Zn2SiSe4 (space group I-42m)
functional: r²SCAN
frequency of the highest polar LO mode: 440 cm-1

MnSbSe2Br (space group Pnma)
functional: r2SCAN+rVV10 and PBEsol+U
frequency of the highest polar LO mode: 231 cm-1